Within r2SCAN+rVV10, the band of the Si-O stretch of O bonded to Hf and Si (one mode per cell) at the reacting site after the step O-H* + Hf(NEtMe)4 → O-Hf(NEtMe)3* + HNEtMe on amorphous SiO2 slab bearing 4.1 OH per square nanometer of surface (cell area 1.5 nm²) (remark: such values missed their lab check in r2SCAN+rVV10; one small patch, and a learned potential made the glass; the product may have lower forms) is found to have a harmonic frequency of 1073 cm⁻¹. Within r²SCAN, Au on a lattice site complexed with H in an interstitial position (Au_Si–H_i) in silicon-I (charge +1, C1 symmetry, local vibrational mode: the 2nd highest of 2, mainly a stretch of Si-H) (remark: a nearby empty level may soften the modes too much; less sure, as it changed much in a smaller cell; rough, as the stretch pulls hard on its neighbours) is found to have a harmonic vibrational frequency of 1163 cm⁻¹, a harmonic vibrational frequency of the deuterated defect (H → D) of 843 cm⁻¹ and an ω_harm (²⁸Si → ³⁰Si at one Si 1.67 Å from defect H) of 1161 cm⁻¹.